{"formula": "HgZn4Se2Te3", "sg": "R3m, rhombohedral", "case": "(11-20) facet, 4.2 Å film", "xc": "HISS", "ionisation energy [eV]": 6.26}
{"formula": "niobium ruthenium silicide Nb2RuSi2", "sg": "P4/mbm, tetragonal", "xc": "GGA-PBEsol", "bulk modulus B0 [GPa]": 219}
{"formula": "sodium lanthanum ruthenium hydride NaLaRuH6", "sg": "F-43m, cubic", "xc": "HSE", "theoretical max. energy gap near EF [eV]": 3.664, "theoretical HOMO-LUMO energy gap ΔEHL [eV]": 3.664}
{"formula": "lithium oxide Li2O", "sg": "P4_2/mnm, tetragonal", "case": "(0 0 1) facet, 9.2 Å film", "xc": "HISS", "theoretical bandgap energy [eV]": 5.11, "observed": "bulk Li2O (Fm-3m): band gap = 8.0 eV (single crystal)"}
{"formula": "Heusler HoAu2In", "case": "(1 1 0) facet, 4.9 Å film", "xc": "GGA-PBEsol", "near-EF spin polarization [%]": -73.76, "maximum site-projected spin moment [μB]": 3.457}
{"formula": "yttrium copper telluride Y2Cu2Te", "sg": "P-6m2, hexagonal", "case": "Mn_Cu center (site 2 of 2), 12.5% Mn", "xc": "HSE", "average DOS within approximately ±0.4 eV of the Fermi level [states/eV per atom]": 0.480, "near-EF spin polarization [%]": -13.11, "maximum site-projected spin moment [μB]": 4.237}
{"formula": "potassium bromide KBr3", "sg": "R-3m, rhombohedral", "case": "neutral V_Br center (4-fold site), 32-atom cell", "xc": "DFT-LDA", "total spin magnetic moment of the cell [μB]": 1, "maximum site-projected spin moment [μB]": 0.470}
{"formula": "Ti7CN6", "sg": "C2/m, monoclinic", "case": "neutral V_Ti center (site 1 of 4), 42-atom cell", "xc": "DFT-LDA", "average DOS within approximately ±0.4 eV of the Fermi level [states/eV per atom]": 0.350}